crystal; symmetry; system; measured; theory; remark; valence band maximum below the vacuum level [eV]
Sc2GaN3; P-3m1; (10-10) surface, 5.4 Å film; -; PBE; -; 5.21
KY2AgO4; C2/m, monoclinic; (010) slab, t_film = 3.4 Å; -; PBEsol; -; 3.84
Si9C; R3m, rhombohedral; (11-20) slab, t_film = 3.7 Å; -; PBEsol; -; 5.19
Ga2AlAs3; Imm2, orthorhombic; (100) slab, t_film = 6.1 Å; -; HSE06@PBE; -; 5.52
YTaO4; P21, monoclinic; (100) slab, t_film = 10.2 Å; -; HSE06@PBE; -; 7.97
thortveitite (Sc2Si2O7); C2/m; (110) surface, 5.1 Å film; -; PBEsol; -; 6.99
Ga2AlSb3; P3m1, trigonal; (11-20) slab, t_film = 4.3 Å; -; LDA; -; 5.10
BAlAsSb; R3m, rhombohedral; (11-20) slab, t_film = 3.9 Å; -; PBEsol; -; 5.36
ordered Cd0.5Zn0.5Cl2; C2/m, monoclinic; nanosheet, thickness of 2 layers; -; HSE06@PBE; -; 8.78
GaAlPSb; R3m, rhombohedral; (11-20) slab, t_film = 8.2 Å; -; PBEsol; -; 5.04
wurtzite AlAs; -; (10-10) slab, t_film = 17.4 Å; AlAs (F-43m): ionisation energy 6 eV; r²SCAN+D4; -; 5.61
InSb; -; film, in (110) orientation,, approximately 14 Å thick, with P on the outermost Sb sites; -; PBEsol+D3(BJ); -; 4.63
B1 PbSe; -; (110) slab, t_film = 4.4 Å; -; PBEsol; -; 4.82
SrFe2As2; I4/mmm, tetragonal; (101) slab, t_film = 3.8 Å; -; PBE; doubtful; 4.41
Hf3S5Se; -; nanosheet; -; PBE; -; 6.14
FeS2; -; film, in (001) orientation,, approximately 8 Å thick, with Se on the outermost S sites; -; PBE; -; 4.35
4H-SnSe2; P63mc, hexagonal; nanosheet, thickness of 3 layers; -; r²SCAN+D3(BJ); doubtful; 6.19
BiBr3; P-31m, trigonal; nanosheet, 1L; -; HSE03; -; 7.72
Bi2Te3; -; antimony substitutional on tellurium (6-fold site) in a sheet, 1-in-21 replacement; -; HSE06; -; 5.70
BiSbTe3; Cm, monoclinic; nanosheet, 1L; -; PBE+D3(BJ); -; 5.10
FeAsS; P21/c; (010) surface, 14.0 Å film; -; HSE06; doubtful: the step to a band edge, which was taken from another method's bands, may not hold here; 5.06
Mo4S5SeTe2; Cm, monoclinic; nanosheet, thickness of 2 layers; -; r²SCAN+D3(BJ); doubtful; 4.40
Zn3S2Se; Cc, monoclinic; (010) slab, t_film = 11.4 Å; -; LDA; -; 6.04
4H-SnS2; -; nanosheet, 1L; SnS2 (P-3m1): ionisation energy 6.54 eV; HSE06; -; 7.39
ordered PtSe0.25S1.75; -; nanosheet; -; BLYP; doubtful; 6.11
Ga3P2As; I-4m2; (100) surface, 5.8 Å film; -; MS2; -; 5.38
HfO2; Pca21, orthorhombic; (100) slab, t_film = 5.3 Å; -; PBE0@PBE; -; 8.90
rutile GeO2; P42/mnm; (001) surface, 4.4 Å film; -; HSE06@PBE; -; 8.32
Sn3S5Se; R3, rhombohedral; nanosheet, thickness of 2 layers; -; PBE+D3(BJ); doubtful; 6.63
HgSe; P3221, trigonal; (10-10) slab, t_film = 4.9 Å; HgSe (F-43m): ionisation energy 5.8 eV (photoelectric threshold); PBEsol; -; 5.31
SnPtTe4; -; film, in (110) orientation,, ≈11-Å-thick layer, film plane {100} in the underlying cubic frame; -; BLYP; -; 4.54
ordered Mg0.5Zn0.5Se; -; film, in (11-20) orientation,, approximately 8 Å thick, with Te on the outermost Se sites; -; PBEsol; -; 5.94